Calculated properties

At the r2SCAN+rVV10 level, OsSe$_{2}$Br$_{12}$ [C2/m] shows a second-order elastic constant C$_{11}$ of 26.8 GPa, a second-order elastic constant C$_{12}$ of 6.9 GPa, a second-order elastic constant C$_{13}$ of 8.1 GPa, a second-order elastic constant C$_{22}$ of 25.6 GPa, a second-order elastic constant C$_{23}$ of 6.6 GPa and a second-order elastic constant C$_{33}$ of 18.9 GPa.
According to r2SCAN meta-GGA, Ba3YIr2O9 [P-3m1] has a second-order elastic constant C$_{11}$ of 268 GPa, a second-order elastic constant C$_{12}$ of 111 GPa, a second-order elastic constant C$_{13}$ of 113 GPa, a second-order elastic constant C$_{33}$ of 252 GPa, a second-order elastic constant C$_{44}$ of 84.3 GPa and a second-order elastic constant C$_{14}$ of -8.3 GPa.
At the r2SCAN meta-GGA level, CoAl$_{2}$ [P4/mmm] shows a second-order elastic constant C$_{11}$ of 289 GPa, a second-order elastic constant C$_{12}$ of 34.7 GPa, a second-order elastic constant C$_{13}$ of 51.0 GPa, a second-order elastic constant C$_{33}$ of 371 GPa, a second-order elastic constant C$_{44}$ of 58.3 GPa and a second-order elastic constant C$_{66}$ of 58.2 GPa.
According to r2SCAN meta-GGA, MgPtIn [P$\bar{6}$2m] has a second-order elastic constant C$_{11}$ of 157 GPa, a second-order elastic constant C$_{12}$ of 106 GPa, a second-order elastic constant C$_{13}$ of 87.2 GPa, a second-order elastic constant C$_{33}$ of 77.5 GPa and a second-order elastic constant C$_{44}$ of 47.2 GPa.
At the r2SCAN+rVV10 level, Cu(O$_{2}$)F$_{2}$ [C2/m] shows a second-order elastic constant C$_{46}$ of -1.9 GPa.
According to r2SCAN meta-GGA, Zr$_{2}$Ni$_{3}$IrSi$_{4}$ [P$\bar{4}$m2] has a second-order elastic constant C$_{11}$ of 291 GPa, a second-order elastic constant C$_{12}$ of 102 GPa, a second-order elastic constant C$_{13}$ of 172 GPa, a second-order elastic constant C$_{33}$ of 279 GPa, a second-order elastic constant C$_{44}$ of 99.1 GPa and a second-order elastic constant C$_{66}$ of 90.5 GPa.
According to r2SCAN+rVV10, Ba$_{2}$FeAs$_{2}$ [Ibam] has a second-order elastic constant C$_{44}$ of 14.9 GPa, a second-order elastic constant C$_{55}$ of 23.1 GPa and a second-order elastic constant C$_{66}$ of 14.8 GPa.
At the r2SCAN meta-GGA level, YCuTeS [P21/c] shows a second-order elastic constant C$_{46}$ of -0.6 GPa.